Formula, Space group, Case, Theory, Remark, Result
tetragonal ordered Ge0.2Si0.8, I-4m2, at 1 GPa, GFN1-xTB (tight binding), without LO-TO splitting, ω_max(Γ) 449 cm-1
HfSH2, R-3m, -, HSE06+D3(BJ), -, calculated smallest valence-to-conduction band gap at the same k-point 1.714 eV
rhombohedral Ca2CoPt3, R-3m, -, PET-OMat-S (machine-learned potential), not the ground state, incompressibility 113 GPa
monoclinic ordered SiTe1.5S0.5, Cm, -, r²SCAN+D3(BJ), -, harmonic mean of the directional hole effective masses 1.358 mₑ; maximum phonon frequency at Γ (simulation cell) 521.9 cm-1
chalcostibite copper antimony disulphide, -, "+2.4% biaxial strain in the (100) plane, other dimensions held", r2SCAN meta-GGA, -, average nearest-neighbor distance 2.334 Å; distance from sulfur to the closest atom in its first coordination shell 2.295 Å; maximum distance from S to its first-shell neighbors 2.424 Å
trigonal Be2PbS3, P-3m1, -, HSE06 hybrid DFT, -, calculated electronic band gap 0.00 eV
monoclinic GeSe2O6, P21/c, -, r²SCAN+D3(BJ), -, mean clamped-ion dielectric constant 3.382; mean long-wavelength refractive index 1.839
rhombohedral AlGa2B6, R-3m, -, r2SCAN meta-GGA, -, crystal density 4.712 g/cm^3; average nearest-neighbor distance 1.973 Å; length of lattice vector a 5.261 Å; c 10.20 Å; avg. distance from Al to its 12 NNs 2.441 Å; avg. distance from Ga to its 12 NNs 2.444 Å
Rb2RuO2Cl4, I4/mmm, -, AM05, -, average volume per atom 26.7 Å³ per atom
orthorhombic RuAgCu2, Pmm2, -, HSE06 hybrid DFT, -, formation enthalpy 0.37 eV atom⁻¹
LuCu4Au, F-43m, -, r²SCAN+rVV10, -, average DOS within approximately ±0.2 eV of the Fermi level 0.541 states/eV per atom
tetragonal WVSi4, P4/nmm, -, r²SCAN+SOC, -, average volume per atom 13.0 Å³ per atom
trigonal Al2NP, P3m1, -0.8% biaxial strain in the (11-20) plane, r2SCAN meta-GGA, -, length of lattice vector a 3.447 Å; c 5.709 Å; crystal density 2.778 g/cm^3; average nearest-neighbor distance 2.011 Å; distance from phosphorus to the closest atom in its first coordination shell 2.236 Å; maximum distance from P to its first-shell neighbors 2.342 Å
monoclinic ordered ZnS0.6Te0.4, C2, "+3% uniaxial strain along [010], other dimensions held", DSH, -, calculated smallest valence-to-conduction band gap at the same k-point 2.702 eV
Ti3Ir2NiAl3, P-62m, +1.5% biaxial strain in the (0001) plane, MACE-MPA-0 (machine-learned potential), -, average volume per atom 15.0 Å³ per atom
tetragonal RhNi4Al5, P4/mmm, -, PET-OMat-S (machine-learned potential), -, incompressibility 164 GPa